First-principles data

## P42/mnm CrO2(100) on Ia-3 Y2O3(110)
r2SCAN+rVV10 with HSE06 band edges results
remark: this method failed a lab check: a barrier's change between two metals on one substrate
Ec − EF at the interface: 3.34 eV
EF − Ev at the interface: 2.34 eV